[CCSD(T)//PBE0-D3(BJ)] gas-phase reaction ZrCl3(NiPr2) → ZrCl3(NHiPr) + propene (remark: not checked against measurements): ΔH‡_298K for a single step = 278.1 kJ mol⁻¹